First-principles data

intermetallic ReMnIr₆ (P4/mmm)
functional: DFT (r2SCAN)
Fermi-level density of states: 0.61 per eV per atom

scandium zinc carbide Sc₃Zn₃C (Fd3̄m)
functional: DFT (r2SCAN)
Fermi-level density of states: 0.45 per eV per atom

intermetallic Y₄Ru₂Ag (R3̄m)
functional: DFT (r2SCAN)
Fermi-level density of states: 0.51 per eV per atom

Sc₅GeSe₅ (C2/m)
functional: DFT (r2SCAN)
Fermi-level density of states: 0.23 per eV per atom

intermetallic YMgIr₂Ga₂ (P3̄m1)
functional: DFT (r2SCAN)
Fermi-level density of states: 0.21 per eV per atom

intermetallic NbAu (Cmme)
functional: DFT (r2SCAN)
Fermi-level density of states: 0.63 per eV per atom

terbium rhodium silicide TbRhSi₃ (I4mm)
functional: DFT (r2SCAN)
Fermi-level density of states: 0.29 per eV per atom

strontium iron tin oxide Sr₄FeSnO₈ (P4/mmm)
functional: r2SCAN+U
Fermi-level density of states: 0.042 per eV per atom